Computed values

AcHBrCl (R3m)
functional: r2SCAN+rVV10 shifted to the HSE06 gap
photon energy at which the direct absorption coefficient reaches 1 μm⁻¹: 5.76 eV
computed absorption edge offset above Eg: 0.25 eV
photon energy at which the direct absorption coefficient reaches 10 μm⁻¹: 5.91 eV
absorption coefficient at 589 nm from direct transitions: 0.00 per μm
ideal solar cell efficiency η (thickness L = 0.5 μm, direct absorption): 0.0 %